gallium mononitride (GaN), Mn on the Ga site paired with O on the N site, charge +1, spin 2, about Cs symmetry, nucleus: O with 3 Ga at 1.99 to 2.00 Å and 1 Mn at 2.15 Å, part of the defect, 2.15 Å from the atom with the most spin by hybrid DFT (HSE06) → PAW-sphere p spin population of the atom 0.041 electrons
initially bare Si-Co-Si-trilayer-terminated CoSi2(111) after adsorption of 12.8 Br per nm², removal of one surface atom as Co(g), surface unit cell of 1.10 nm² by RPBE//r2SCAN+rVV10 (remark: not checked against measurements; a rebuilt layer, which a real surface needn't reach; an upper bound) → E_rem, lowest value among the sites found, any ligands sourced from the surface 5.64 eV
hydroxylated anatase TiO2(001), with 4.7 terminal OH per nm², reacted MeCHO (turned into C2H5O2 (with OH from the slab, on Ti)), coverage 0.78 per nm² by r2SCAN on r2SCAN+rVV10 geometries (remark: the real surface's full reconstruction is left out; other products may be lower) → adsorption-induced vacuum level shift ΔE_vac (relative to the surface without adsorbate) -0.12 eV
iridium (Ir) in Fm-3m, no. 225, Cl-O pair (Cl off-centre on a vacant Ir site and O off-centre on a vacant Ir site), 108-atom supercell, d(Cl–O) = 2.69 Å, site separation 2.72 Å, no common host neighbours, Cl coordinated by 4 Ir, O by 3 Ir by DFT (r2SCAN) (remark: this method missed its lab check on indium's pairs in Cu and Ag; may include binding to the vacancies beside the guests; the interaction reaches far, so further shells and periodic images may matter) → E_b (positive if bound) 1.935 eV
cubic perovskite strontium titanium trioxide, Co on the Ti site by DD-RSH-CAM → off-center distance of the Co dopant, charge state +3 0.41 angstrom
MgO in Fm-3m, Ga on Mg's site next to interstitial H, charge -1, spin 1/2, about C3v symmetry, nucleus: Ga with 1 H at 1.61 Å, part of the defect and with the most spin by PBEsol on HSE06 geometries (remark: this charge is never the stable one; the isotropic part lacks core polarization) → ⁶⁹Ga isotropic hyperfine coupling 6057 MHz, axial hyperfine coupling constant b of ⁶⁹Ga (with A∥ = a + 2b) 19.2 MHz
monoclinic HfO2 in P21/c, Sn on Hf's site next to interstitial N, charge +2, spin 1/2, about C1 symmetry, nucleus: N with 2 O at 1.34 to 1.37 Å and 4 Hf at 2.38 to 2.94 Å, part of the defect and with the most spin by hybrid DFT (HSE06) → ¹⁴N principal hyperfine coupling constant (smallest in magnitude) 1.22 MHz, principal component of A(¹⁴N) with the second-largest magnitude 3.00 MHz, principal ¹⁴N hyperfine coupling constant of largest magnitude 129 MHz, core-polarization contribution to the ¹⁴N isotropic hyperfine coupling constant -41.8 MHz
cubic scandium sesquioxide, F on the O site, M_tot = 0 μ_B at q = +1, M_tot = 1 μ_B at q = 0 by hybrid DFT (HSE06) (remark: such energies were too low in their lab check) → vertical optical transition energy for electron ionization at q = 0 1.76 eV, photon energy of vertical emission on hole capture at charge 0, if radiative 3.95 eV
amorphous phase of In-Ga-Zn-O with 10:1:1 cation stoichiometry, O atom (bonded to 3 In and 1 Ga; 2.38 Å from the defect) at an O vacancy holding two H (charge +2; as one H on metal and a hydroxyl; the missing O was bonded to 2 In and 1 Ga; nearest metals Ga at 1.8 Å, In at 2.0 Å, In at 2.3 Å, In at 3.2 Å and In at 3.5 Å) by LAK on r2SCAN geometries (remark: such values missed their lab check; a learned potential made the glass; the sign means little, as η is near 1) → nuclear quadrupole coupling constant C_Q of ¹⁷O 2.80 MHz
CpH* on Al-terminated NiAl(100) by rev-vdW-DF2 (remark: this method missed its lab check) → binding energy to the surface (negative if bound) -2.69 eV, formation energy relative to CH4(g) and H2(g) 3.31 eV
unmodified aluminum (111), ordered monolayer of the amine C12H27N (R-NH2 → RNH2*, R = dodecyl), packing density 4.15 molecules/nm², 2 per supercell by BEEF-vdW on rev-vdW-DF2 geometries (remark: this kind of calculation missed its lab check; such changes were mostly too negative; a thicker slab binds a little more weakly; its size may be too small, as electrons may leak into the layer) → change in work function after coating (Δφ) -2.45 eV
β-ZrF4(100) with one additional formula unit of ZrF4, ligand transfer F* + AlCl(CH3)2 → Cl* + AlF(CH3)2, which hands Cl to the added Zr atom (originally bonded to 6 F; already with 1 Cl in place of as many F), surface unit cell of 1.54 nm² by rev-vdW-DF2//r2SCAN+rVV10 (remark: not checked against measurements) → energy of the deepest minimum found relative to the separated reactants -1.46 eV, reaction energy from the most strongly bound state found to the separated products 1.72 eV
amorphous gallium zinc oxide with an atomic Ga:Zn ratio of 2:1, Zn atom (bonded to 4 O; 2.58 Å from the defect) at interstitial H (charge -1; as a hydroxyl; nearest metals Ga at 2.5 Å, Zn at 2.6 Å, Ga at 2.7 Å, Zn at 2.7 Å and Zn at 2.9 Å) by HSE06 on r2SCAN geometries (remark: such values missed their lab check; a learned potential made the glass; metals trap two of the electrons; includes a lasting rearrangement of the glass) → ⁶⁷Zn quadrupole coupling C_Q (eQV_zz/h) -10.8 MHz
excess La atom in non-crystalline Na2Si2O5, Fermi level in the centre of the gap by DFT (r2SCAN) (remark: not checked against measurements; a learned potential made the glass) → preferred charge state 3 e
zinc-blende ZnS(110), with one H2S for each top Zn, a third of them split into SH and H, surface S atom (bonded to Zn, and to Ti of the adsorbate; accepting 2 H bonds from S; 0.1 Å below the adsorbate-free surface's top heavy atom) beside the adsorbed product of the step S-H* + TiCl4 → S-TiCl3* + HCl, coverage 0.82 per nm² by r2SCAN ΔSCF on r2SCAN+rVV10 geometries (remark: its lab check passed, but had no case like this; the surface is metastable, as it has a lower form; the product may have lower forms) → BE(S 2p3/2) relative to E_vac of the surface prior to adsorption (single-line experimental calibration) 166.28 eV, sulfur 2p3/2 core-electron binding energy shift (ΔCEBE) from the same level in the substrate -0.09 eV, initial-state contribution to the S 2p3/2 core-level shift relative to the substrate peak -0.28 eV, ΔBE_final(S 2p3/2) vs. substrate peak 0.19 eV
rhombohedral dibismuth tritelluride in R-3m, no. 166, interstitial Ru atom by DD-RSH-CAM (remark: a lower state may be missing; spin-orbit coupling matters here, and is left out; less sure for a partly filled d or f shell; this method missed its lab check) → (+/0) donor level above the valence band 0.61 eV, (+/0) donor level below the conduction band 0.08 eV
Pd(111) with 1.0×10¹⁴ F/cm² on its terrace, etch step *PdF + *F → PdF2(g) (the Pd is an adatom, and takes F from the terrace), surface unit cell of 1.05 nm² by rev-vdW-DF2//r2SCAN+rVV10 (remark: not checked against measurements; its electronic state is in doubt; the saddle may be that of another motion) → activation energy 0.00 eV, reverse activation barrier relative to the adsorbed products 0.78 eV
reaction H2* + Cl* → HCl* + H* on Al-terminated Al3Ti(110) precovered with 11.4 Cl per nm², 1.4 nm² surface supercell by harmonic transition-state theory on RPBE//rev-vdW-DF2 (remark: the surface itself rearranges; the layer rearranges into a lower form than its reference; an adsorbed state may be short-lived; the layer has a lower arrangement that the search missed; the barrier may be far too high, as the path may not begin at the reactant's lowest pose; the layer rearranges into a higher form than its reference, and a lower one may exist; may include a further rebuilding of the surface; a lower path, on which other bonds change too, may exist; a lower path may have been missed) → log10 k_b (s⁻¹ per site, unit coverages) at 300 °C -13.7
Ge(100)-(2×1):H (one H on each dimer atom) with 1.6 H per nm² replaced by Br, reaction H(surface) + HBr(g) → Br(surface) + H2(g), surface unit cell of 1.28 nm² by r2SCAN+rVV10 (remark: this method missed its lab check on metals) → ΔE_r averaged over coverage from 0 to this value -0.89 eV, coverage-averaged reaction energy, 0.8 nm⁻² → this coverage -0.88 eV
an S vacancy with added F near the interface of h-BN on monolayer MoS2, 1.5 Å into the monolayer MoS2 from interface 1 by HISS (remark: one site in one model; the defect moves or rebonds away from this site; includes a wider rearrangement of the stack; not checked against measurements) → passivation reaction energy (exothermic negative), exchanging atoms with F2 gas molecules, Fermi level at mid-gap of monolayer MoS2 -3.82 eV, passivation reaction energy (negative if exothermic) from HF, releasing 1/2 H2 (Fermi level at mid-gap of monolayer MoS2) -0.78 eV
bilayer of α-In2Se3-type Al2Se3 (fourfold side down) on α-In2Se3-type Al2Se3 (fourfold side up) in AcBbA AbBcA stacking, stacking listed bottom to top, anions in uppercase by DFT (LDA) (remark: not checked against measurements) → ΔE relative to AcBbA BcCaB stacking 53.55 meV per unit cell, d_int (distance between the layers' facing atomic planes) 3.878 angstrom
Fe_5 cluster on α-cristobalite SiO2(101) with 4.9 single silanols per nm², most stable cluster geometry obtained, surface reaction not included by DFT (PBEsol) (remark: the same calculation in r2SCAN+rVV10 missed its lab check; may include a change of the surface itself; rests on an intact structure that is metastable against reacting with the surface) → E_detach (one atom to an isolated adatom) 3.18 eV
BiSbTe3 in P2/m, P on Sb's site, an ordered alloy, with the pure elements as reservoirs by hybrid DFT (HSE06) (remark: an unsure finite-size correction; not checked against measurements) → midgap formation energy 0.92 eV, equilibrium charge state for a mid-gap Fermi level 0.00 e, defect formation energy of the 0 charge state for E_F at the valence band edge 0.92 eV
amorphous Al2O3 on the (-201) surface of β-Ga2O3, O atom (bonded to 3 Al at 1.80 to 1.88 Å; 2.5 Å from the defect's centre; 1.9 Å into the amorphous Al2O3 from the interface) at an O vacancy (charge 0; 1.0 Å into the amorphous Al2O3 from the interface) in a stack by PBEsol ΔSCF on HSE06 geometries (remark: atoms' shifts narrowly missed their lab check; one small model of the interface; the glass has partly ordered; includes this model's interface dipole) → shift in O 1s binding energy relative to the average O 1s line in pristine β-Ga2O3 0.11 eV, initial-state part of the O 1s shift (relative to the mean line inside the β-Ga2O3 without the defect) -0.52 eV, final-state (screening) part of the O 1s shift (relative to the mean line inside the β-Ga2O3 without the defect) 0.63 eV
amorphous indium zinc oxide with an atomic In:Zn ratio of 1:5, O atom (bonded to 1 In and 3 Zn; to 2 In and 2 Zn without the defect; 3.31 Å from the defect) at an O vacancy (charge 0; the missing O was bonded to 1 In and 3 Zn; nearest metals Zn at 1.7 Å, Zn at 1.9 Å, Zn at 2.0 Å, In at 2.6 Å and Zn at 3.1 Å) by LAK on r2SCAN geometries (remark: such values missed their lab check; a learned potential made the glass; it may ionize in a larger cell) → nuclear quadrupole coupling constant C_Q of ¹⁷O 1.62 MHz
hexagonal lanthanum sesquioxide in P-3m1, no. 164, Si on the La site paired with an interstitial H atom, charge -2, C1 symmetry, local vibrational mode: the 4th highest of 5, mainly a stretch of O-Si by DFT (r2SCAN) (remark: its lab check passed, but had no case like this; the structure may be metastable in r2SCAN) → harm. freq. 701 cm⁻¹, ω_harm (defect ²⁸Si → ³⁰Si) 694 cm⁻¹, harmonic wavenumber after ¹⁶O → ¹⁸O isotopic substitution of one oxygen atom 1.71 Å from the defect's silicon 680 cm⁻¹
AlN(10-10), with one OH on each top Al and one H on each top N, band of the Al-O stretch of O bonded to Al and Hf (mixed with the Hf-O stretch of O bonded to Al and Hf; one mode per cell) at the reacting site after the step O-H* + HfCl4 → O-HfCl3* + HCl, 0.9 nm² cell by DFT (PBEsol) (remark: not checked against measurements; the product may have lower forms; rough, from few k-points) → IR band intensity per simulation cell (sum over both field directions parallel to the surface) 150 km/mol
(NH2 + H)/Si(100)-(2×1) at one pair per dimer with all NH2 along the same edge of the row, reaction N-H* + ZrCp(NMe2)3 → N-Zr(C5H5)(NMe2)2* + HNMe2 (first ligand exchange), 1.18 nm² surface cell by r2SCAN+rVV10 → product bond length r(Zr–N) for the newly formed bond 2.12 angstrom
O vacancy with 2 H atoms added near the interface between orthorhombic HfO2(100) and amorphous SiO2, in orthorhombic HfO2, 0.3 Å from interface 1 by hybrid DFT (HSE06) (remark: one site in one model) → M_tot (spin) for charge state 0 0.00 μB
ZnO (space group P6_3mc) doped with 8.8×10²⁰ cm⁻³ of Ge replacing 2.08% of the Zn atoms, neutral dopants in a periodic supercell, lattice constants fixed at the undoped r2SCAN values, 3m site symmetry, without SOC by DFT (r2SCAN) (remark: not checked against measurements) → number of free electrons per dopant atom 2
3C-carborundum in F-43m, no. 216, Ag on the Si site, M_tot = 3 μ_B at q = 0, M_tot = 2 μ_B at q = -1 by DD-r2SCAN (remark: the spin is unsure; from an extrapolated curve; such barriers missed their lab check, and real ones can be far lower) → classical electron capture barrier at charge 0 from the configuration coordinate diagram 0.28 eV
amorphous phase of Al3O3N, one triplet O2 molecule, site of lowest insertion energy in one supercell, nearest atom of the unperturbed glass 2.15 Å from its center, tightest contact O–Al 1.95 Å, thermal motion neglected by r2SCAN+rVV10 (remark: a learned potential made the glass; bonds of the glass change; the search can miss sites where the gas takes an electron or reacts; the gas is partly an ion, which semilocal DFT favours; some of the gas's spin passes to the glass) → net Bader charge on the molecule -1.04 e, retained fraction of the free molecule's spin moment, m/m_free 0.45, intramolecular bond length 1.340 angstrom, maximum atomic displacement of the glass 0.38 angstrom, ΔE_strain of the amorphous host 2.68 eV